First-principles data

Task: estimate the rev-vdW-DF2 result for Cu2BiSbS2Cl4 (Amm2).
Answer: optical transition energy (median) 3.884 eV

Q: What does PBEsol give for GaAuHf (#189) (remark: without LO-TO splitting)?
A: The ω_max(Γ) is 182 cm-1.

Q: What does r2SCAN+rVV10 give for AgLuO2 (#194) (+2.25% shear strain between [0001] and [1-100])?
A: The computed energy gap is 2.51 eV.

Task: estimate the SevenNet-0 (machine-learned potential) result for Y4CGa2 (#139) (remark: doubtful: it relaxed to a cell whose proportions differ from the given one's by over 8%).
Answer: second-order elastic constant C44 1.87 GPa, Poisson's ratio (Voigt–Reuss–Hill average) 0.408, v_L (polycrystal) 3.947 km s⁻¹, polycrystalline transverse sound velocity 1.557 km s⁻¹ and θ_D^el 179.5 K

Q: What does HSE06 give for ZnAuAgSiTe4 (#82)?
A: The computed lowest direct bandgap is 0.652 eV.

Task: estimate the r2SCAN+rVV10 result for Al5GaP4As2 (#8) (+2% biaxial strain in the (001) plane, other dimensions held).
Answer: average electron effective mass 0.25 m0

Q: What does PBEsol+SOC give for ZnNiO2 (Pmmm)?
A: The computed energy gap is 0.65 eV.

Q: What does MS1 give for β-Y2Si2O7?
A: The formation enthalpy is -3.38 eV/atom.

Task: estimate the DD-RSH-CAM result for C5H5ClIAs (#11) (at 3 GPa).
Answer: computed energy gap 3.78 eV

Q: What does MS-PBEl give for RhSbS (#31) (+1.5% uniaxial strain along [100])?
A: The computed lowest direct bandgap is 1.027 eV.

Q: What does SevenNet-l3i5 (machine-learned potential) give for Mg6Pd4ZnCdSi4 (Cm)?
A: The formation enthalpy is -0.40 eV/atom.

Task: estimate the r2SCAN result for AgCu3 (#59).
Answer: formation enthalpy 0.10 eV/atom

Q: What does HSE06 give for Nb6FeAl2 (P-62m)?
A: The formation enthalpy is -0.07 eV/atom.

Q: What does BEEF-vdW give for Au2Te2Se (C2/m) (remark: doubtful: the cells may differ in a second way, such as a distortion that only some of them made, so their differences needn't come from the stated change)?
A: The formation enthalpy is 0.04 eV/atom.

Task: estimate the r2SCAN result for Co2Mn13 (#12) (at 2.5 GPa) (remark: doubtful: the cell isn't fully relaxed).
Answer: atomic volume 12.8 Å^3/atom

Task: estimate the HSE06 result for Mg3STe2 (#44).
Answer: average electron effective mass 0.22 m0